Task: estimate the HSE06+D3 result for Te2PtS6 (C2/m) (+0.75% uniaxial strain along [010]).
Answer: maximum first-shell Pt–neighbour separation r_max 2.376 Å and average transverse strain -0.256 %

Task: estimate the DFT (LDA) result for CoI₃ (C2/m) (uniaxial [010] strain of +1.6%) (remark: doubtful).
Answer: me* 0.96 m_e

Q: What does TM give for Pt₂ZrSe₆ (C2/m)?
A: The calculated band gap is 0.62 eV.

Task: estimate the DFT-HSE06 result for SnAlMo₄ (I422).
Answer: lowest zone-center optical phonon frequency (negative if imaginary) 76.15 cm⁻¹

Task: estimate the DFT-PBEsol result for Mn3Sn (P63/mmc) (at 4 GPa).
Answer: lattice parameter a 5.326 Å, unit-cell edge length c 4.220 Å, crystallographic density Dx 9.083 g cm⁻³, mean NN distance 2.483 Å, shortest Sn–X distance (X in the first shell) 2.667 Å and maximum first-shell Sn–neighbour separation r_max 2.695 Å

Q: What does rVV10 give for C10H10Cl4N2Pt (C2/m) (at 3 GPa) (remark: without LO-TO splitting)?
A: The highest-frequency Γ mode without LO–TO splitting is 3175 cm⁻¹.

Task: estimate the SOGGA result for ZrPb₂O₂Se₂ (I4/mmm) (uniaxial ε_[110] = +3%, ε⊥ = 0).
Answer: direction-averaged hole mass mh (harmonic mean) 0.270 m_e, strain energy per atom 11.92 meV per atom and σ (uniaxial, tension positive) 6.415 GPa

Task: estimate the DD-RSH-CAM result for wolframite-type TaInO₄ ((010) plane strained biaxially by -1%).
Answer: calculated minimum direct band gap 6.547 eV and median of the optical transition energies 11.19 eV

Q: What does PET-OMAD-S (machine-learned potential) give for In₅CuNi₂ (Imm2) (pressurized to 16 GPa)?
A: The volume per atom is 16.4 Å3/atom.

Task: estimate the DFT-r2SCAN result for Co₃Fe₂Ni₂ (R3m).
Answer: volume per atom 11.0 Å3/atom

Task: estimate the PET-OMAD-S (machine-learned potential) result for K₂TeI₂Br₂ (P4₂/mnm).
Answer: highest Gamma-point phonon wavenumber of the calculated cell 177.4 cm⁻¹ and total-energy difference E − E(ordered Fmmm) 11.15 meV per atom

Task: estimate the PET-MAD-S 1.6 (machine-learned potential) result for GaV₃C (Cmcm) (pressurized to 1.5 GPa).
Answer: volume per atom 11.9 Å3/atom

Q: What does MS2 give for CdPb₂O₃ (I4/mmm) (remark: doubtful: it includes the strain energy of another functional's geometry)?
A: The formation energy from the elements is -0.95 eV/atom.

Task: estimate the HLE16 result for ZnCaSrS₃ (Cmcm).
Answer: me* 0.60 m_e

Q: What does DFT-r2SCAN give for Ni₂Cu₆Ta (C2/m)?
A: The avg. NN distance at the Cu site (12 neighbors) is 2.565 Å.

Task: estimate the DFT (LDA) result for TiMoS2Te2 (P-6m2) (+0.75% biaxial strain in the (0001) plane) (remark: doubtful: the smearing may have much effect on the result).
Answer: total magnetic moment per atom 0.00 μB per atom